Simulation summary

crystal	symmetry	system	theory	remark	result
protonolysis reaction Ti(OH)2F2(g) + H2O(g) → Ti(OH)3F(g) + HF(g)	-	-	PW6B95-D3(BJ)//ωB97X-D3(BJ)	the same calculation in ωB97M-V missed its lab check on transition metals' reaction enthalpies	ΔHr(T = 298 K) 45.8 kJ/mol
amorphous InGaZnO4 slab bearing 6.9 OH per square nanometer of surface	-	band of the symmetric C-H stretch of CH3 bonded to Si (the lower in wavenumber of 2 such; one mode per cell) at the reacting site after the step O-H* + O-SiMe2(NMe2)* → (O)2SiMe2* + HNMe2 (earlier: SiMe2(NMe2)2 binds at O-H and loses NMe2 as HNMe2), 1.2 nm² per periodic cell	r2SCAN+rVV10	one small patch, and a learned potential made the glass; the product may have lower forms	⟨d⟩ of the stretching bonds 1.098 angstrom; Cartesian interatomic force constant along the bond 29.3 eV/Å²
Ni(111) with 1.2 Br per nm² on its terrace	-	etch step *Ni + *Br → NiBr(g) (the Ni is an adatom, and takes Br from the terrace), 0.83 nm² cell	r2SCAN+rVV10	not checked against measurements; the open-shell product is less sure	overall barrier height with desorption, max(Ej − Ei) for state j after state i 3.69 eV
a Ge dangling bond (backed by two Si and one Ge) near the interface of SiO2 on relaxed Si0.25Ge0.75(001)	-	0.9 Å into the Si0.25Ge0.75 from interface 1, total charge 0, reaction: among the atoms of Ge• + HCl, a step that breaks Cl-H and forms Ge-H and Si-Cl	r2SCAN+rVV10	one path at one site in one model; only one step of a longer route, starting from an intermediate; not checked against measurements	EIS relative to neutral DB + HCl(g) -0.16 eV
F-43m GaP containing 3.9×10²⁰ cm⁻³ of C_Ga defects (1.56% of Ga sites)	-	neutral dopants in a periodic supercell, undoped r2SCAN lattice parameters, without SOC	TASK on r2SCAN geometries	not checked against measurements	spin magnetic moment per dopant atom 0.28 Bohr magnetons; on-site magnetic moment of carbon 0.05 Bohr magnetons; mag. moment on the atoms bonded to C 0.06 Bohr magnetons
a 6-atom Ag cluster on bare CoSi2(111), ending in a Si-Co-Si trilayer	-	lowest form found, unreacted with the surface	RPBE	the same calculation in r2SCAN+rVV10 missed its lab check	energy gain per atom on clustering of isolated adatoms (positive if clustering is favorable) -0.31 eV; reaction energy for cluster(N) → cluster(N−1) + isolated adatom, all adsorbed -0.37 eV; energy per metal atom referenced to the bulk phase of the metal -0.05 eV; energy released per atom on forming the adsorbed cluster from free gas-phase atoms (positive if exothermic) 2.06 eV; E_frag (4 + 2 atoms, fragments adsorbed) -0.17 eV; E_frag (3 + 3 atoms, fragments adsorbed) -0.14 eV
amorphous La2O3	-	one He atom, at one cell's lowest site, centred 2.62 Å from the nearest atom of the undisturbed glass, closest contact He to O 2.68 Å, at rest	r2SCAN+rVV10	a learned potential made the glass	largest harmonic wavenumber of the guest species with the host immobilized 300 cm-1; 2nd highest harmonic eigenfrequency of the guest with the glass immobilised 270 cm-1; harmonic wavenumber ν̃ of the 3rd highest guest mode in a rigid glass matrix 120 cm-1
otherwise clean Ge(111)-2×2 with adatoms	-	reaction I* + H* → HI(g) (recombinative desorption) at an adatom and the nearest rest atom (Ge-I and Ge-H), in-plane supercell area 1.66 nm²	HSE06-D3(BJ)//r2SCAN+rVV10	not checked against measurements	reaction energy including product desorption 1.86 eV
the reaction Al(C2H5)* → Al* + C2H5* on Al-terminated NiAl(100)	-	-	RPBE//rev-vdW-DF2	this method puts whole depositions too far uphill	ΔEr (each adsorbed species calculated separately) 0.02 eV
(η⁵-C5H5)Co(CO)2 on bare Al(111)	-	not dissociated, surface concentration 0.91E14 cm-2	r2SCAN+rVV10	partly dissociated, with a bond stretched by over 18%	adsorption-induced work function change 0.08 eV
wurtzite GaN	P6_3mc	Ti interstitial, charge +4, atom: N with 1 Ti at 1.82 Å and 3 Ga at 2.03 to 2.07 Å, 1.8 Å from the defect	PBEsol ΔSCF on r2SCAN geometries	such values missed their lab check	EB(N 1s) − EB(N 1s, perfect crystal) 1.98 eV
amorphous In-Zn oxide (In:Zn = 1:2)	-	O atom (bonded to 2 In and 2 Zn at 1.99 to 2.25 Å), defect-free, quenched sample 6	r²SCAN	such values missed their lab check; a learned potential made the glass	¹⁷O NMR quadrupolar coupling parameter C_Q 2.18 MHz; EFG asymmetry parameter η 0.56
hydrogenated amorphous Si network (H12Si108) in which 10% of the atoms are H	-	reaction Si-H + HBr → Si-Br + H2 of one molecule with one Si-H bond, reacting bond 1.49 Å long, chosen for a low transition-state energy, attacked atom Si bonded to H (1.49 Å) and three Si (2.32, 2.32, 2.35 Å), leaving atom H bonded to 1 Si	rev-vdW-DF2 on r2SCAN+rVV10 geometries	barely checked against measurements; a learned potential made the glass; other bonds change too; some cells of the glass have a lower form; probably about 0.2 eV too low, to judge by coupled cluster on molecules; the highest of 3 saddles; a higher saddle may lie on the way	E(TS) − E(free molecule) − E(empty glass) -0.07 eV
amorphous In-Ga-Zn oxide (In:Ga:Zn = 10:1:1)	-	In atom (with a share of the trapped electrons; neighbours O at 2.16, 2.19, 2.27 and 2.32 Å; nearest metal In at 2.99 Å; 2.04 Å from the defect) at an O vacancy holding one H (charge -1; as H on metal; the missing O was bonded to 4 In; nearest metals In at 2.0 Å, In at 2.0 Å, In at 2.5 Å, In at 2.5 Å and Zn at 3.4 Å)	HSE06 ΔSCF on r2SCAN geometries	not checked against measurements; a learned potential made the glass; it may ionize in a larger cell; metals trap two of the electrons, and in HSE06 such forms are almost never as stable as charge +1; without the cell's charged background, about 0.2 eV higher per unit of positive charge	In 3d XPS binding energy shift vs. the mean over In atoms in the defect-free film -0.65 eV
initially bare ZrN(100), after replacing 1.2 N per nm² by O	-	removal of one surface atom as Zr(g), 0.84 nm² cell	rev-vdW-DF2//r2SCAN+rVV10	not checked against measurements; an upper bound	E_removal (easiest site found, any ligands from the surface) 8.79 eV
amorphous SiBCN (hydrogen content 8 at.%, cell composition Si28B24N54C8H10)	-	reaction Si-C + CH3OH → Si-OCH3 + H-C of one molecule with one Si-C bond, for one representative 1.81 Å Si–C bond, attacked Si coordinated by 2 N and 2 C, leaving C by 2 B and 2 Si, at 81°, 104° and 132° to the breaking bond	r2SCAN+rVV10	the glass is a bond-switching model; other bonds change too; this glass's gap and easiest reactions may be those of defects; the attacked bond doesn't fully break	ZPE correction to ΔE_rxn (relative to the separated gas molecule and glass) 0.05 eV
zinc blende AlN with Be on 16.7% of the cation sites and Ge on 16.7% of the cation sites	-	stress-free, one quasi-random Al32Be8Ge8N48 cell	LDA	not checked against measurements	a-axis lattice parameter 4.290 angstrom
SiH3SiH2SiH2 on the Si-terminated (10-12) surface of NbSi2 precovered with 6.5 Br/nm²	-	slab cell with a surface area of 1.53 nm²	rev-vdW-DF2	this method missed its lab check on clean surfaces; the surface itself rearranges; an adsorbed state may be short-lived	formation energy (reference species: SiH4(g), H2(g)) -0.30 eV; change in adsorption energy relative to the clean surface (positive = weaker binding) 1.39 eV
cubic NiSi2	Fm-3m	Mn interstitial	RPBE on r2SCAN geometries	not checked against measurements	solution energy of Mn relative to bulk Mn 0.21 eV
4H-SiC	P63mc	Si on C's site next to interstitial H, in its lowest form at each charge	r²SCAN	not checked against measurements	relaxation volume of the defect with charge +1, electron chemical potential at the VBM 16.1 Å3; relaxation volume at charge +1, Fermi level at the bottom of the conduction band 16.4 Å3; change in formation energy per unit tensile biaxial strain in the (001) plane for charge state +1 with the Fermi level at the valence band maximum -433 meV/%; rate of change of the formation energy with uniaxial-stress tensile strain along [100], q = +1, Fermi energy at the valence band edge, lowest value over orientations -177 meV/%; maximum strain derivative of the defect formation energy over orientations, uniaxial tension along [100], charge state +1, Fermi level at the VBM -172 meV/%
As substituting for Al near the interface of Al2O3 with the cation-terminated In0.5Ga0.5As(001) surface	-	5.8 Å into the amorphous Al2O3 from interface 1, the upper cation-terminated (001) face of In0.5Ga0.5As against Al2O3, at a site bonded to 5 O	HISS	one site in one model; includes a wider rearrangement of the stack; not converged with the cell's size; the same calculation in HSE06 missed its lab check	effective correlation energy U for defect charge q = +1 -2.51 eV
amorphous multicomponent oxide with In, Ga and Zn cations in a mole ratio of 3:2:1	-	O atom (bonded to 1 In, 1 Ga and 1 Zn; to 2 In, 1 Ga and 1 Zn without the defect; 3.48 Å from the defect) at interstitial H (charge -1; as a hydroxyl; nearest metals Ga at 2.4 Å, Ga at 2.5 Å, In at 2.6 Å, In at 2.9 Å and Ga at 3.3 Å)	LAK on r2SCAN geometries	such values missed their lab check; a learned potential made the glass; metals trap two of the electrons, and in HSE06 such forms are almost never as stable as charge +1	¹⁷O NMR quadrupolar coupling parameter C_Q 3.62 MHz
H interstitial at Si3N4/polar Al0.25Ga0.75N interfaces	-	in amorphous Si3N4, 5.7 Å from interface 2 with N-face Al0.25Ga0.75N(000-1), bonded to 1 N in charge state +1 and to 1 Si in charge state -1	HISS	one site in one model; shallow levels aren't counted; the defect moves or rebonds away from this site; its depth differs with its charge	charge state with minimum formation energy at the Al0.25Ga0.75N VBM 1 e; stable charge state at the CBM of Al0.25Ga0.75N -1 e
amorphous oxide of In and Ga in the atomic ratio 2:1	-	O atom (bonded to 2 In and 1 Ga; 3.45 Å from the defect) at two interstitial H from a split H2 (charge 0; as one H on metal and a hydroxyl; the metals nearest to either H are In at 1.7 Å, Ga at 2.5 Å, In at 2.7 Å, In at 2.8 Å and In at 3.0 Å)	r²SCAN	not checked against measurements; a learned potential made the glass; with the core hole its sign may differ	ΔEB(O 1s, initial state) with respect to the pristine-film O average -0.39 eV; initial-state chemical shift of the O 1s XPS binding energy from the same atom's defect-free value 0.09 eV
cubic CdTe	-	Te-site As, spin magnetic moments of 1 and 0 μB in charge states 0 and -1, respectively	HISS + one-dimensional multiphonon theory with HSE06 coupling	one charge is never the lowest (negative U); other routes probably dominate; such values missed their lab check badly, and real capture can be far faster	electron capture cross section by direct multiphonon emission at 300 K for the defect in charge state 0 3.5e-24 cm²
initially bare Si(100), with buckled dimers (p(2×2)), then modified (added Cl: 10.2 per nm²)	-	recoil ejection of Si from the surface, kick along the outward normal to the Si atom and not to its ligands, which has 1 Si-Si and 3 Si-Cl bonds to the surface or its ligands and lies 1.03 Å below the highest atom, 1.18 nm² cell at 0 K, one trajectory after a recoil of 4.316 eV, the departing fragment being the kicked atoms with any ligands that hung on them, less any that have broken away	r2SCAN molecular dynamics	-	height gained by the departing fragment at t = 50.89 fs 0.52 angstrom
theta-Al2O3	-	complex of Al-site Mg and Al-site Si, ground-state configuration in each charge state	HSE06	the supercell may bias an open shell's anisotropy; not checked against measurements	E_f(strained) − E_f(unstrained) for q = +1 at EF = E_VBM, hydrostatic ΔV/V0 = -1.5% 78 meV; E_f(strained) − E_f(unstrained) for q = +1 at EF = E_VBM, hydrostatic ΔV/V0 = +1.5% -82 meV; strain-induced shift in formation energy under -2% in-plane biaxial strain on (001), q = +1, EF = E_VBM 198 meV; strain-induced shift in formation energy under +2% in-plane biaxial strain on (001), q = +1, EF = E_VBM -215 meV; change in defect formation energy at -1% strain under uniaxial stress along [100], charge state +1, Fermi level at the VBM 33 meV; change in defect formation energy at +1% strain under uniaxial stress along [100], charge state +1, Fermi level at the VBM -34 meV
AlN(10-10) with NH2 and H coadsorbed one per site on all first-layer Al and N atoms respectively	-	band of the N-H stretch of hydrogen-bonded NH bonded to three Al (one mode per cell) at the reacting site before the step N-H* + N-Hf(NH2)3* → (N)2Hf(NH2)2* + NH3 (earlier: HfCl4 binds at N-H and loses Cl as HCl, then NH3 replaces the grafted group's Cl with NH2, releasing HCl (three times)), 0.9 nm² per periodic cell	PBEsol	not checked against measurements; another conformer than in r2SCAN+rVV10	surface-normal component of the infrared intensity per cell 36 km/mol
monoclinic HfO2	P2_1/c	complex of Hf-site Sc and Hf-site Ta, charge -1, spin 1/2, about C1 symmetry, nucleus: Sc with 7 O at 2.06 to 2.34 Å, part of the defect, 3.25 Å from the atom with the most spin	r2SCAN on HSE06 geometries	transition-metal guests' couplings missed their lab check	scandium-45 isotropic hyperfine constant 3.66 MHz; ⁴⁵Sc dipolar hyperfine coupling constant T (A∥ = a_iso + 2T) 0.46 MHz
Ga substituting for Si near the a-SiO2/a-InGaZnO4 interface	-	0.1 Å from interface 1 in a-SiO2, coordinated by 4 O	HSE06	one site in one model; involves a charge at which the stack's own anions bond to each other; not converged with the cell's size; this method missed its lab check; includes rebonding	ΔQ (+1/0) 10.8 amu^½ Å
planar-constrained hexagonal h-AlN with 8.33% of the cations replaced by Y	-	epitaxially strained to the (0001) plane of the wurtzite phase at +1% biaxial strain, single Al44Y4N48 SQS	HSE06 on r2SCAN+rVV10 geometries	this method missed its lab check	calculated energy gap (counting any defect levels) 3.82 eV
bare RuAl(110) surface	-	ordered monolayer of the phosphonic acid C4H11O3P (R-PO(OH)2 → RPO3H* + ½ H2, R = butyl), 3.99 × 10¹⁴ molecules/cm², 1 per cell	r2SCAN+rVV10 on rev-vdW-DF2 geometries	not checked against measurements; r2SCAN+rVV10's magnetism here may be an artefact	reaction energy per molecule relative to the uncoated surface and gas-phase molecules (negative = favorable) -2.34 eV; work function Φ of the uncoated substrate 4.80 eV